According to HSE06 on r²SCAN geometries, Mn-doped 4H-SiC (P6₃mc, 1.56% of Si sites substituted, 7.6×10²⁰ cm⁻³) (periodic array of neutral dopants, site beside 4 C (quasi-cubic), at the undoped r2SCAN lattice, site symmetry 3m, no spin-orbit coupling) (remark: not checked against measurements; another form is close in energy, and other methods may prefer it) has a calculated mean energy of the third-lowest majority-spin Mn d level in the gap (above the valence band edge) of 2.05 eV, a calculated bottom of the third-lowest majority-spin Mn d level in the gap (above the valence band edge) of 2.02 eV, a calculated top of the third-lowest majority-spin Mn d level in the gap (above the valence band edge) of 2.06 eV, a filling of the third-lowest majority-spin Mn d level in the gap of 0.0 % and a share on Mn of the third-lowest majority-spin Mn d level in the gap of 48 %.